r²SCAN+U, with HSE06's ε∞ predicts that Ti$_2$V$_4$O$_9$ (titanium vanadium oxide) (P$\bar{3}$c1) has a static dielectric constant of 22.
PBE0 predicts that SmTmO$_3$ (samarium thulium oxide) (Pnma) has a static dielectric constant of 40.